Calculated properties

elementary step cyclo[C(CCH)CHCH(O)CHCH]* + O* -> cyclo[C(CC)CHCH(O)CHCH]* + OH* on the Ru(10-11) surface
functional: harmonic transition-state theory on optB88-vdW//rev-vdW-DF2
remark: the same calculation in rev-vdW-DF2 missed its lab check on barriers
200 °C forward rate constant per site at unit coverages, log10(k/s⁻¹): -3.7
300 °C forward rate constant per site at unit coverages, log10(k/s⁻¹): -0.7
400 °C forward rate constant per site at unit coverages, log10(k/s⁻¹): 1.4
log10 of the reverse rate constant in s⁻¹ at 300 °C, per site at unit coverages: 3.4

the reaction Mo(HN(CH3)2)(N(CH3)2)N* → Mo(N(CH3)2)N* + HN(CH3)2* on Mo/N-terminated β-Mo2N(001)
functional: harmonic transition-state theory on optB88-vdW//rev-vdW-DF2
remark: the same calculation in rev-vdW-DF2 missed its lab check on barriers
base-10 logarithm of the forward reaction rate constant in s⁻¹ at 200 °C: 2.9
base-10 logarithm of the forward reaction rate constant in s⁻¹ at 300 °C: 4.8
base-10 logarithm of the forward reaction rate constant in s⁻¹ at 400 °C: 6.1
log10 of the reverse rate constant in s⁻¹ at 300 °C, per site at unit coverages: 3.3

CCHCHCCHC(ads) → CCHCHC(ads) + CHC(ads) on Ni(111)
functional: harmonic transition-state theory on RPBE//rev-vdW-DF2
remark: the barrier may be too low, as DFT didn't follow the whole path
base-10 logarithm of the forward reaction rate constant in s⁻¹ at 200 °C: 1.0
base-10 logarithm of the forward reaction rate constant in s⁻¹ at 300 °C: 3.1
base-10 logarithm of the forward reaction rate constant in s⁻¹ at 400 °C: 4.6
log10 of the reverse rate constant in s⁻¹ at 300 °C, per site at unit coverages: 5.8

step SiI2N(C(CH3)(NCH(CH3)2))(CH(CH3)2)(ad) → MeC(NiPr)2(ad) + SiI2(ad) at the Ni-terminated (100) face of δ-phase Ni2Si (axis convention b < a < c), iPr-amd: N,N'-diisopropylacetamidinate
functional: harmonic transition-state theory on optB88-vdW//rev-vdW-DF2
remark: the same calculation in rev-vdW-DF2 missed its lab check on barriers
base-10 logarithm of the forward reaction rate constant in s⁻¹ at 200 °C: 7.5
base-10 logarithm of the forward reaction rate constant in s⁻¹ at 300 °C: 8.4
base-10 logarithm of the forward reaction rate constant in s⁻¹ at 400 °C: 9.0

reaction Pt(CH3)2(cod)* → Pt(CH3)(cod)* + CH3* on Si-terminated PtSi(011) (axes b < a < c), cod: 1,5-cyclooctadiene
functional: harmonic transition-state theory on optB88-vdW//rev-vdW-DF2
remark: the same calculation in rev-vdW-DF2 missed its lab check on barriers; it probably has a faster way to split; DFT didn't follow the whole path
base-10 logarithm of the forward reaction rate constant in s⁻¹ at 200 °C: 8.0
base-10 logarithm of the forward reaction rate constant in s⁻¹ at 300 °C: 8.8
base-10 logarithm of the forward reaction rate constant in s⁻¹ at 400 °C: 9.4
log10 of the reverse rate constant in s⁻¹ at 300 °C, per site at unit coverages: -3.4
common logarithm of the reaction probability per molecule striking the surface from the gas at 300 °C: 0.0

Al(N(CH3)2)3* + ScI3* → Al(N(CH3)2)3I* + ScI2* on the Al/Sc-terminated Al3Sc(111) surface
functional: harmonic transition-state theory on RPBE//rev-vdW-DF2
200 °C forward rate constant per site at unit coverages, log10(k/s⁻¹): -3.1
300 °C forward rate constant per site at unit coverages, log10(k/s⁻¹): -0.7
400 °C forward rate constant per site at unit coverages, log10(k/s⁻¹): 1.0
log10 of the reverse rate constant in s⁻¹ at 300 °C, per site at unit coverages: 13.1

the reaction Ir(acac)3* + H* → Ir(acac)2* + Hacac* on Al/Ir-terminated IrAl(110), Hacac: acetylacetone (enol), acac: acetylacetonate
functional: harmonic transition-state theory on RPBE//rev-vdW-DF2
remark: the path may rise further; only an estimate, as no saddle converged
200 °C forward rate constant per site at unit coverages, log10(k/s⁻¹): -4.2
300 °C forward rate constant per site at unit coverages, log10(k/s⁻¹): -1.4
400 °C forward rate constant per site at unit coverages, log10(k/s⁻¹): 0.6
log10 of the reverse rate constant in s⁻¹ at 300 °C, per site at unit coverages: -1.5

the reaction H2* → 2 H* on Al-terminated γ-TiAl(110)
functional: harmonic transition-state theory on rev-vdW-DF2
remark: this method missed its lab check on barriers; a lower path, on which other bonds change too, may exist
base-10 logarithm of the forward reaction rate constant in s⁻¹ at 200 °C: 1.4
base-10 logarithm of the forward reaction rate constant in s⁻¹ at 300 °C: 2.8
base-10 logarithm of the forward reaction rate constant in s⁻¹ at 400 °C: 3.8
log10 of the reverse rate constant in s⁻¹ at 300 °C, per site at unit coverages: -3.4
common logarithm of the reaction probability per molecule striking the surface from the gas at 300 °C: -8.8

dissociation of adsorbed CH3NH into adsorbed CH3N and H on the Co/Si-terminated CoSi(100) surface
functional: harmonic transition-state theory on RPBE//rev-vdW-DF2
base-10 logarithm of the forward reaction rate constant in s⁻¹ at 200 °C: -1.3
base-10 logarithm of the forward reaction rate constant in s⁻¹ at 300 °C: 1.2
base-10 logarithm of the forward reaction rate constant in s⁻¹ at 400 °C: 3.0
log10 of the reverse rate constant in s⁻¹ at 300 °C, per site at unit coverages: 5.4

NH3(ads) → NH2(ads) + H(ads) on Mo(110) at a C6H6 precoverage of 1.1 nm⁻², simulation cell of 1.75 nm² in the surface plane
functional: harmonic transition-state theory on RPBE//rev-vdW-DF2
base-10 logarithm of the forward reaction rate constant in s⁻¹ at 200 °C: 3.9
base-10 logarithm of the forward reaction rate constant in s⁻¹ at 300 °C: 5.3
base-10 logarithm of the forward reaction rate constant in s⁻¹ at 400 °C: 6.4
log10 of the reverse rate constant in s⁻¹ at 300 °C, per site at unit coverages: -0.8

elementary step Al(N(CH3)2)(ads) → Al(ads) + N(CH3)2(ads) on the mixed Al/Ni-terminated NiAl(110) surface
functional: harmonic transition-state theory on rev-vdW-DF2
remark: this method missed its lab check on barriers; the saddle has no imaginary mode on a rigid slab
base-10 logarithm of the forward reaction rate constant in s⁻¹ at 200 °C: -0.8
base-10 logarithm of the forward reaction rate constant in s⁻¹ at 300 °C: 1.5
base-10 logarithm of the forward reaction rate constant in s⁻¹ at 400 °C: 3.0
log10 of the reverse rate constant in s⁻¹ at 300 °C, per site at unit coverages: 11.1

splitting of chemisorbed AlFI into adsorbed AlI and a fluorine adatom on Al-terminated Al3Ta(110)
functional: harmonic transition-state theory on optB88-vdW//rev-vdW-DF2
remark: the same calculation in rev-vdW-DF2 missed its lab check on barriers
base-10 logarithm of the forward reaction rate constant in s⁻¹ at 200 °C: 6.0
base-10 logarithm of the forward reaction rate constant in s⁻¹ at 300 °C: 7.3
base-10 logarithm of the forward reaction rate constant in s⁻¹ at 400 °C: 8.1